Simulation summary

SrLiSb [P-6m2] by AM05 (remark: doubtful: the gap is so narrow that the bands may be inverted) → hole mass (harmonic mean over directions) 0.395 m_e
CaBiSbF8 [Cm] by LDA → hole mass (harmonic mean over directions) 2.117 m_e
SrAcInO4 [I4mm] by AM05 → hole mass (harmonic mean over directions) 0.702 m_e
Mg6TiO8 [Fm-3m] by TASK → hole mass (harmonic mean over directions) 2.087 m_e
RbMg4P3 [P4/mmm] by PBEsol → hole mass (harmonic mean over directions) 0.846 m_e, shear modulus (Hill average) 16.43 GPa, Young's modulus (Hill average) 41.80 GPa, elastic constant C11 91.65 GPa, elastic constant C12 14.82 GPa
Hg3PbS4 [P-43m] by PBEsol → hole mass (harmonic mean over directions) 1.384 m_e, shear modulus (Hill average) 7.08 GPa, Young's modulus (Hill average) 20.32 GPa, highest zone-centre vibration of the computed cell 263.8 cm⁻¹, Poisson's ratio (Hill average) 0.436, longitudinal speed of sound in a polycrystal 2.974 km/s
Cu2HgSiSe4 [I-42m] by HISS → hole mass (harmonic mean over directions) 0.314 m_e
Li2InBiCl6 [R-3] by PBEsol → hole mass (harmonic mean over directions) 0.696 m_e, shear modulus (Hill average) 8.25 GPa, Young's modulus (Hill average) 21.29 GPa, Poisson's ratio (Hill average) 0.291, longitudinal speed of sound in a polycrystal 2.923 km/s
HfPt2O6 [P-31m] by PBEsol (remark: doubtful) → hole mass (harmonic mean over directions) 2.048 m_e
RbIrSe2 [R-3m] by WC → hole mass (harmonic mean over directions) 0.759 m_e
ordered FrAuSe0.25S0.75 [Imm2] by r2SCAN → hole mass (harmonic mean over directions) 0.919 m_e, highest zone-centre vibration of the computed cell 333.5 cm⁻¹, energy of mixing from FrAuSe and FrAuS in the Cmcm structure 0.994 meV/atom
Rb2NbSeCl5 [I4mm] by LDA → hole mass (harmonic mean over directions) 1.359 m_e
Hg3Te2I2 [I213] by MS1 → hole mass (harmonic mean over directions) 1.045 m_e
Cu2Bi2O2SSe [P4mm] by PBEsol+D3(BJ) → hole mass (harmonic mean over directions) 0.483 m_e, shear modulus (Hill average) 44.85 GPa, Young's modulus (Hill average) 117.8 GPa, elastic constant C11 180.0 GPa, elastic constant C12 85.40 GPa
CdPbTeO6 [P312] by LDA → hole mass (harmonic mean over directions) 1.237 m_e
ordered Mg2Si0.5Ge0.5O4 [F-43m] by r2SCAN → hole mass (harmonic mean over directions) 2.158 m_e
CsLiCdO2 [P3m1] by MVS → hole mass (harmonic mean over directions) 1.379 m_e
LuCuO2 [P63/mmc] by PBEsol → hole mass (harmonic mean over directions) 1.387 m_e, shear modulus (Hill average) 37.65 GPa, Young's modulus (Hill average) 103.3 GPa, elastic constant C11 197.0 GPa, elastic constant C12 68.38 GPa
ZrAuAl [F-43m] by rMGGAC → hole mass (harmonic mean over directions) 0.295 m_e
Ba2AlAsO6 [Fm-3m] by PBEsol (remark: doubtful) → hole mass (harmonic mean over directions) 0.992 m_e
Ca2C3 [Pnnm] by PBEsol → hole mass (harmonic mean over directions) 1.382 m_e, shear modulus (Hill average) 12.72 GPa, Young's modulus (Hill average) 35.85 GPa, highest zone-centre vibration of the computed cell 1681 cm⁻¹, Poisson's ratio (Hill average) 0.409, longitudinal speed of sound in a polycrystal 5.960 km/s
KPN2 [Fd-3m] by GAM (remark: doubtful) → hole mass (harmonic mean over directions) 0.743 m_e
Cd2MgSeTe2 [Imm2] by revTPSS → hole mass (harmonic mean over directions) 0.277 m_e
BaGa2Se2Te2 [Cccm] by r²SCAN+SOC → hole mass (harmonic mean over directions) 0.549 m_e